gas-phase ion-pair formation e⁻ + LaH(iPr)2 → LaH(iPr)⁺ + iPr⁻ + e⁻ by PBE0-D3(BJ)//ωB97X-D3(BJ) (remark: not checked against measurements) => thermochemical onset at 0 K 7.76 eV
Zn substituting for Co at the coincidence interface of Si-terminated CoSi<sub>2</sub>(111) with Ta-terminated WC-type TaN(0001), area per solute 0.86 nm², supercell with 7:12 surface cells, rotation angle 10.9°, in-plane strains in TaN of -2.2% and -2.2% by RPBE (remark: not checked against measurements; an idealized interface, with no sites tried inside the TaN) => E<sub>seg</sub>,min (from a substitutional site in bulk CoSi<sub>2</sub>, negative if bound) -0.47 eV
HfSi(210) surface reaction SiCl<sub>3</sub>F* → SiCl<sub>2</sub>F* + Cl* (Si-terminated slab, cell edges b < c < a) by RPBE//rev-vdW-DF2 (remark: not checked against measurements) => ΔE<sub>rxn</sub> (species adsorbed separately) -1.78 eV
reaction Ni(CH3C(O)CHC(CH2)O)(acac)* → Ni(acac)* + CH3C(O)CHC(CH2)O* on Al-terminated NiAl(100), acac: acetylacetonate by r2SCAN+rVV10//rev-vdW-DF2 (remark: this method puts whole depositions too far uphill) => ΔE<sub>rxn</sub> (species adsorbed separately) -1.04 eV
amorphous SiO<sub>2</sub> with 4.1 F/nm², ligand transfer F* + SiCl3(CH3) → Cl* + SiFCl2(CH3), which hands Cl to a top Si atom (originally bonded to 3 O and 1 F), periodic surface cell, 1.45 nm² in area by transition-state theory on rev-vdW-DF2//r2SCAN+rVV10 (remark: r2SCAN+rVV10 missed its lab check on barriers; one patch of a glass that a learned potential made; the surface is metastable, as it has a lower form) => log10 r (r in s⁻¹ per free site) from the gas phase at 1 Torr, 150 °C -17.6, log10 r (r in s⁻¹ per free site) from the gas phase at 1 Torr, 250 °C -14.2, log10 r (r in s⁻¹ per free site) from the gas phase at 1 Torr, 350 °C -11.8, lg(k/s⁻¹) at 150 °C, reactant already adsorbed -10.6, lg(k/s⁻¹) at 250 °C, reactant already adsorbed -6.4, lg(k/s⁻¹) at 350 °C, reactant already adsorbed -3.5
underdense amorphous InGaZnO<sub>4</sub> of density 5.24 g/cm³, O atom (bonded to 2 In, 1 Ga and 1 Zn; 2.89 Å from the defect) at an O vacancy with one H 2.8 Å away (charge -1; as H on metal; the missing O was bonded to 2 Ga and 2 Zn; the metals nearest to the vacant site are Ga at 1.5 Å, Ga at 1.6 Å, Zn at 2.5 Å, Zn at 2.8 Å and Ga at 3.6 Å) by LAK on r2SCAN geometries (remark: such values missed their lab check; a learned potential made the glass; metals trap two of the electrons, and in HSE06 such forms are almost never as stable as charge +1) => C_Q(¹⁷O) -1.91 MHz
the reaction Ru(C2H5)Cp(CO)2* → RuCp(CO)2* + C2H5* on Ru(10-15) precovered with 4.1 C2H5 per nm², 1.69 nm² cell by RPBE//rev-vdW-DF2 (remark: any barrier to entering the layer is left out) => apparent activation energy relative to the gas-phase reactant 1.80 eV
splitting of surface-bound MoO<sub>2</sub>Cl<sub>2</sub> into adsorbed MoOCl<sub>2</sub> and one oxygen adatom on the silicon-terminated (112) face of tetragonal MoSi<sub>2</sub> precovered with 5.6 iodine atoms per square nanometer, slab area 1.24 × 10⁻¹⁴ cm² per cell by harmonic transition-state theory on rev-vdW-DF2 (remark: this method missed its lab check on clean surfaces' barriers; the surface itself rearranges; the layer rearranges into a higher form than its reference, and a lower one may exist; the search may have missed a lower arrangement of the layer; may be too fast, as any rise to the separated fragments isn't counted) => log10(k<sub>f</sub>/s⁻¹) at 200 °C 7.0, log10(k<sub>f</sub>/s⁻¹) at 300 °C 8.1, log10(k<sub>f</sub>/s⁻¹) at 400 °C 8.8, log10 of the reactive uptake coefficient at 300 °C, excluding site blocking by the layer 0.0
bare (110)-oriented Mo, band of the scissor of CH2 bonded to two Mo and O (one mode per cell) at the reacting site after the step OMe* → H2C=O* + H* (earlier: OMe is adsorbed alone), computational cell 1.1 nm² in area by r2SCAN+rVV10 (remark: not checked against measurements; the product may have lower forms) => infrared intensity per cell for polarization perpendicular to the surface 2.7 km/mol
Ta (Im-3m), Hf migration by the vacancy mechanism, on Ta's site, paired with a vacancy of Ta by DFT-r2SCAN => net atomic charge of Hf from Bader analysis, lowest-energy state 0.89 e, μ(Hf) in the lowest-energy state 0 Bohr magnetons, relaxation volume Ω<sub>rel</sub> of the lowest-energy state -4.3 Å³, minimum Hf-Ta distance in the ground state 2.87 Å
amorphous ternary oxide containing indium and zinc in a mole ratio of 1 to 1, In atom (bonded to 5 O; 3.93 Å from the defect) at an O vacancy with one H 2.0 Å away (charge -1; as H on metal; the missing O was bonded to 1 In and 3 Zn; the metals nearest to the vacant site are In at 1.6 Å, Zn at 1.9 Å, Zn at 2.1 Å, Zn at 2.6 Å and Zn at 3.3 Å) by DFT-r2SCAN (remark: not checked against measurements; a learned potential made the glass; it may ionize in a larger cell; metals trap two of the electrons, and in HSE06 such forms are almost never as stable as charge +1; without the cell's charged background, about 0.2 eV higher per unit of positive charge; with the core hole its sign may differ) => initial-state chemical shift of the In 1s binding energy from its mean in the defect-free film 0.57 eV, In 1s binding energy shift in the initial-state approximation, relative to the same atom without the defect 0.10 eV
splitting of CHCHCHCC* into C<sub>2</sub>H<sub>2</sub>* + CHCC* on the mixed hafnium/nitrogen-terminated HfN(100) surface by rev-vdW-DF2 (remark: not checked against measurements) => ΔE<sub>rxn</sub> (species adsorbed separately) 0.96 eV
β-trisilicon tetranitride (P6<sub>3</sub>/m), nearest-neighbor Ti<sub>Si</sub>–Mg<sub>Si</sub> pair, charge -1, spin 1/2, about C1 symmetry, nucleus: Si with 4 N at 1.73 to 1.74 Å, 3.33 Å from the atom with the most spin by DFT-HSE06 (remark: the isotropic part lacks core polarization) => ²⁹Si A-tensor principal component of least magnitude 2.25 MHz, intermediate-magnitude principal value of the ²⁹Si hyperfine tensor 3.93 MHz, largest-magnitude principal value of the ²⁹Si hyperfine tensor 4.09 MHz
zinc blende AlN with B on 8.33% of the cation sites and Gd on 8.33% of the cation sites, stress-free, one quasi-random Al40B4Gd4N48 cell by DFT (LDA) (remark: the same calculation in HSE06 missed its lab check; 4f levels left out) => calculated band gap (counting any defect levels) 2.64 eV
amorphous In-Ga-Zn-O (In:Ga:Zn = 3:2:1), O atom (bonded to 2 In and 1 Ga; 2.68 Å from the defect) at an O vacancy holding one H (charge +1; as H on metal; the missing O was bonded to 1 In and 2 Ga; nearest metals Ga at 1.7 Å, Ga at 2.1 Å, In at 2.5 Å, Ga at 3.0 Å and Zn at 3.6 Å) by DFT-r2SCAN (remark: such values missed their lab check; a learned potential made the glass) => C_Q(¹⁷O) 5.39 MHz, quadrupole asymmetry parameter η 0.25
the gas-phase protolysis HfI4 + H2O2 → Hf(OOH)I3 + HI by PBE0-D3(BJ)//ωB97X-D3(BJ) (remark: the same calculation in ωB97M-V missed its lab check on activation energies) => ΔH‡ (298 K, singlet path, vs. separated reactants) 2.7 kJ mol⁻¹
P21/c monoclinic Hf<sub>0.5</sub>Zr<sub>0.5</sub>O<sub>2</sub> with cation-site Y (3.12%) and anion-site F (1.56%), zero stress, one Zr<sub>16</sub>Hf<sub>15</sub>YO<sub>63</sub>F special quasirandom structure (SQS) by r2SCAN+rVV10 (remark: not checked against measurements) => average ion-clamped dielectric constant ε<sub>∞</sub> 4.69
SiHCl3 adsorbed on Si-terminated TaSi2(10-12) precovered with 7.9 Si per nm², 1.53 nm² cell by rev-vdW-DF2 (remark: this method missed its lab check on clean surfaces) => binding energy to the surface (negative if bound) -0.49 eV
vitreous Al<sub>3</sub>O<sub>3</sub>N, reaction Al-O + NH3 → Al-NH2 + H-O of one molecule with one Al-O bond, at one 1.98 Å bond picked as typical, with the attacked Al bonded to 3 O and 2 N, and the leaving O to 3 Al at angles of 88° and 123° to the bond, with the molecule beside it, before it reacts by r2SCAN+rVV10 (remark: a learned potential made the glass; other bonds change too) => Bader effective charge of the Al being attacked 2.46 e, Bader charge on the leaving O atom -1.64 e, net atomic charge of the molecule's N from Bader analysis -1.63 e, AIM charge on the hydrogen atom being transferred 0.56 e
clean (1-102) facet of α-phase Al<sub>2</sub>O<sub>3</sub>, ordered monolayer of the thiol C6H6S (R-SH → RS* + H*, R = phenyl, H* on a surface anion) by BEEF-vdW on rev-vdW-DF2 geometries (remark: this kind of calculation missed its lab check) => more stable of the coverages 2.74 and 4.11 by energy per molecule 2.74 molecules/nm²
V<sub>2</sub>N (divanadium nitride) (P-31m), O at a vacancy trap on the V sublattice, O with 5 V and 2 N neighbors, including V vacancy formation, chemical potentials from gaseous O<sub>2</sub> for O and the pure element for V by RPBE on rescaled r2SCAN geometries (remark: not checked against measurements) => energy of solution ΔE<sub>sol</sub> (ZPE not included) -0.23 eV, dissolution energy with r2SCAN zero-point correction -0.18 eV
amorphous In-Ga-Zn-O (In:Ga:Zn = 1:2:1), O atom (bonded to 3 Ga and 1 Zn; 3.76 Å from the defect) at interstitial H (charge -1; as a hydroxyl; nearest metals Zn at 2.2 Å, Ga at 2.2 Å, In at 2.7 Å, Zn at 2.8 Å and Ga at 3.1 Å) by DFT-r2SCAN (remark: not checked against measurements; a learned potential made the glass; metals trap two of the electrons, and in HSE06 such forms are almost never as stable as charge +1; without the cell's charged background, about 0.2 eV higher per unit of positive charge; with the core hole its sign may differ) => initial-state chemical shift of the O 1s binding energy from its mean in the defect-free film 0.62 eV, O 1s binding energy shift in the initial-state approximation, relative to the same atom without the defect 0.04 eV
4H-SiC (P63mc), Ir on Si's site, 4H polytype, charge -2, spin 3/2, on the hexagonal site of Si, about C3v symmetry, nucleus: Ir with 4 C at 2.06 to 2.08 Å, part of the defect and with the most spin by PBEsol on HSE06 geometries (remark: transition-metal guests' couplings missed their lab check; the orbital term is left out, and may be large; the isotropic part lacks core polarization) => anisotropic ¹⁹³Ir hyperfine constant b (A∥ = a + 2b) -0.50 MHz
amorphous Ga-Zn oxide (Ga:Zn = 1:5), O atom (bonded to 2 Ga and 1 Zn; 3.49 Å from the defect) at an O vacancy holding one H (charge -1; as H on metal; the missing O was bonded to 1 Ga and 3 Zn; nearest metals Zn at 1.6 Å, Zn at 2.2 Å, Zn at 2.2 Å, Ga at 2.3 Å and Zn at 3.3 Å) by DFT-r2SCAN (remark: not checked against measurements; a learned potential made the glass; it may ionize in a larger cell; metals trap two of the electrons, and in HSE06 such forms are almost never as stable as charge +1; without the cell's charged background, about 0.2 eV higher per unit of positive charge; with the core hole its sign may differ) => initial-state chemical shift of the O 1s binding energy from its mean in the defect-free film 0.26 eV, O 1s binding energy shift in the initial-state approximation, relative to the same atom without the defect 0.25 eV